Computed values

1. spinel ZnGa2O4 [Fd-3m], neutral Zn vacancy, 28-atom cell: GGA-PBE net spin moment of the cell 1.996 μB, largest spin moment on one atom 0.386 μB
2. BaAgAs [P63/mmc], Si substituting for As, 1 in 8: r²SCAN (remark: doubtful) net spin moment of the cell 0.462 μB, largest spin moment on one atom 0.041 μB
3. CoNiSi4 [P4/mmm, tetragonal], neutral Co on the Si site (CoSi), simulation box of 24 atoms: GGA-PBEsol (remark: doubtful) net spin moment of the cell 1.787 μB
4. Cd3SeTe2 [Cm], Sb substituting for Se, 1 in 5: revPBE+D3 (remark: doubtful) net spin moment of the cell 0.238 μB, largest spin moment on one atom 0.078 μB
5. polar orthorhombic HfO2 [Pca21, orthorhombic], N atom occupying an O lattice site (NO) (3-fold site), with 12.5% nitrogen: GGA-PBEsol net spin moment of the cell 1 μB
6. YSc4N5 [I4/m, tetragonal], neutral missing N atom (VN) (next to 4 Sc and 2 Y), simulation box of 40 atoms: mBJ (remark: doubtful) net spin moment of the cell 0.010 μB, largest spin moment on one atom 0.001 μB
7. Sn4S7Se [R3m, rhombohedral], As atom occupying a S lattice site (AsS) (site 2 of 3), 1 in every 14 substituted: PW91 (remark: doubtful: the moment doesn't fit the electron count, so bands are partly filled on this k-mesh) net spin moment of the cell 0.778 μB, largest spin moment on one atom 0.289 μB
8. Hf2SnSiO8 [I-4m2], Y substituting for Hf (4-fold site), 1 in 4: GGA-PBE (remark: doubtful: the moment doesn't fit the electron count, so bands are partly filled on this k-mesh) net spin moment of the cell 0.628 μB, largest spin moment on one atom 0.029 μB
9. BiFe2AlO6 [R3, rhombohedral], Ti atom occupying a Bi lattice site (TiBi), 1 in every 4 substituted: GGA-PBE (remark: doubtful) net spin moment of the cell 0.331 μB, largest spin moment on one atom 3.468 μB
10. CsCl-type IrAl, Fe atom occupying an Al lattice site (FeAl), 1 in every 16 substituted: SCAN net spin moment of the cell 4.058 μB, largest spin moment on one atom 3.329 μB
11. HfSiC2 [R3m], Nb substituting for Hf, under +2.25% of biaxial strain in the (0001) plane (on the ordered crystal's own axes), 1 in 7: DFT-LDA (remark: doubtful) net spin moment of the cell 0.001 μB, largest spin moment on one atom 0.000 μB
12. Mg3Zn5O8 [Amm2, orthorhombic], neutral missing Mg atom (VMg) (site 2 of 2), simulation box of 32 atoms: GGA-PBE net spin moment of the cell 1.985 μB, largest spin moment on one atom 0.400 μB